DFT results

Sc$_3$Ir$_2$Ga$_4$ (space group C2/m, monoclinic) / r²SCAN / unscreened plasma frequency: 3.76 eV / v$_F$,rms: 4.64 ×10⁵ m/s / ρ·λ: 17.5 ×10⁻¹⁶ Ω m² / minimum plasma energy ħω_p: 3.40 eV / maximum plasma energy ħω_p: 4.21 eV / best-axis ρλ: 14.9 ×10⁻¹⁶ Ω m²
Y$_6$SbP$_2$Te$_3$ (space group C2/m, monoclinic) / r2SCAN+rVV10 / unscreened plasma frequency: 2.51 eV / v$_F$,rms: 4.81 ×10⁵ m/s / ρ·λ: 40.0 ×10⁻¹⁶ Ω m² / minimum plasma energy ħω_p: 2.06 eV / maximum plasma energy ħω_p: 3.03 eV / best-axis ρλ: 26.9 ×10⁻¹⁶ Ω m²
Ti$_6$VIr$_5$ (space group Cmmm, orthorhombic) / r²SCAN / unscreened plasma frequency: 4.06 eV / v$_F$,rms: 4.68 ×10⁵ m/s / ρ·λ: 14.2 ×10⁻¹⁶ Ω m² / minimum plasma energy ħω_p: 2.90 eV / maximum plasma energy ħω_p: 5.55 eV / best-axis ρλ: 7.70 ×10⁻¹⁶ Ω m²
TiAuZn (space group P$\bar{6}$2m, hexagonal) / r²SCAN / unscreened plasma frequency: 2.59 eV / v$_F$,rms: 3.54 ×10⁵ m/s / ρ·λ: 28.8 ×10⁻¹⁶ Ω m² / minimum plasma energy ħω_p: 1.39 eV / maximum plasma energy ħω_p: 4.03 eV / best-axis ρλ: 12.8 ×10⁻¹⁶ Ω m²
Ca$_2$HfZrP$_4$ (space group P2/m, monoclinic) / r²SCAN / unscreened plasma frequency: 1.85 eV / v$_F$,rms: 5.15 ×10⁵ m/s / ρ·λ: 76.8 ×10⁻¹⁶ Ω m² / minimum plasma energy ħω_p: 1.62 eV / maximum plasma energy ħω_p: 2.04 eV / best-axis ρλ: 63.8 ×10⁻¹⁶ Ω m²
Y$_3$RhPt$_2$In$_2$Ge (space group Amm2, orthorhombic) / r²SCAN / unscreened plasma frequency: 3.57 eV / v$_F$,rms: 4.17 ×10⁵ m/s / ρ·λ: 17.8 ×10⁻¹⁶ Ω m² / minimum plasma energy ħω_p: 2.67 eV / maximum plasma energy ħω_p: 4.61 eV / best-axis ρλ: 11.0 ×10⁻¹⁶ Ω m²
ScCu$_4$Zn$_2$Al (space group R$\bar{3}$m, rhombohedral) / r²SCAN / unscreened plasma frequency: 5.77 eV / v$_F$,rms: 6.87 ×10⁵ m/s / ρ·λ: 10.7 ×10⁻¹⁶ Ω m² / minimum plasma energy ħω_p: 5.66 eV / maximum plasma energy ħω_p: 5.83 eV / best-axis ρλ: 10.4 ×10⁻¹⁶ Ω m²
VPd8Cu2 (space group C2/m) / r²SCAN / unscreened plasma frequency: 3.25 eV / v$_F$,rms: 2.64 ×10⁵ m/s / ρ·λ: 15.4 ×10⁻¹⁶ Ω m² / minimum plasma energy ħω_p: 3.19 eV / maximum plasma energy ħω_p: 3.32 eV / best-axis ρλ: 14.4 ×10⁻¹⁶ Ω m²
CrSnS$_3$ (space group P2$_1$/m, monoclinic) / r2SCAN+rVV10 / unscreened plasma frequency: 0.27 eV / v$_F$,rms: 0.99 ×10⁵ m/s / ρ·λ: 756 ×10⁻¹⁶ Ω m² / minimum plasma energy ħω_p: 0.11 eV / maximum plasma energy ħω_p: 0.33 eV / best-axis ρλ: 482 ×10⁻¹⁶ Ω m²
SrRh$_2$Sb$_2$ (space group I4/mmm, tetragonal) / r²SCAN / unscreened plasma frequency: 3.95 eV / v$_F$,rms: 4.68 ×10⁵ m/s / ρ·λ: 16.8 ×10⁻¹⁶ Ω m² / minimum plasma energy ħω_p: 3.68 eV / maximum plasma energy ħω_p: 4.43 eV / best-axis ρλ: 15.8 ×10⁻¹⁶ Ω m²
Ag$_4$Zn$_3$Ga$_4$ (space group Pmmm, orthorhombic) / r²SCAN / unscreened plasma frequency: 6.99 eV / v$_F$,rms: 10.5 ×10⁵ m/s / ρ·λ: 11.4 ×10⁻¹⁶ Ω m² / minimum plasma energy ħω_p: 5.81 eV / maximum plasma energy ħω_p: 7.64 eV / best-axis ρλ: 9.49 ×10⁻¹⁶ Ω m²
RhCu (space group P4/nmm, tetragonal) / r²SCAN / unscreened plasma frequency: 4.92 eV / v$_F$,rms: 3.72 ×10⁵ m/s / ρ·λ: 8.46 ×10⁻¹⁶ Ω m² / minimum plasma energy ħω_p: 4.55 eV / maximum plasma energy ħω_p: 5.10 eV / best-axis ρλ: 7.88 ×10⁻¹⁶ Ω m²
La$_2$MgNi$_4$Sn$_3$ (space group P$\bar{4}$m2, tetragonal) / r²SCAN / unscreened plasma frequency: 3.52 eV / v$_F$,rms: 3.97 ×10⁵ m/s / ρ·λ: 16.8 ×10⁻¹⁶ Ω m² / minimum plasma energy ħω_p: 2.72 eV / maximum plasma energy ħω_p: 3.85 eV / best-axis ρλ: 13.8 ×10⁻¹⁶ Ω m²
Ca2AuGa7 (space group P4mm) / r²SCAN / unscreened plasma frequency: 4.95 eV / v$_F$,rms: 9.52 ×10⁵ m/s / ρ·λ: 20.1 ×10⁻¹⁶ Ω m² / minimum plasma energy ħω_p: 1.92 eV / maximum plasma energy ħω_p: 5.91 eV / best-axis ρλ: 14.3 ×10⁻¹⁶ Ω m²
SrIr$_2$Si$_2$ (space group Fddd, orthorhombic) / r²SCAN / unscreened plasma frequency: 2.16 eV / v$_F$,rms: 3.73 ×10⁵ m/s / ρ·λ: 42.7 ×10⁻¹⁶ Ω m² / minimum plasma energy ħω_p: 1.60 eV / maximum plasma energy ħω_p: 2.45 eV / best-axis ρλ: 36.0 ×10⁻¹⁶ Ω m²
Co$_2$NiAl$_9$ (space group Immm, orthorhombic) / r²SCAN / unscreened plasma frequency: 2.83 eV / v$_F$,rms: 3.95 ×10⁵ m/s / ρ·λ: 26.1 ×10⁻¹⁶ Ω m² / minimum plasma energy ħω_p: 2.64 eV / maximum plasma energy ħω_p: 3.04 eV / best-axis ρλ: 22.0 ×10⁻¹⁶ Ω m²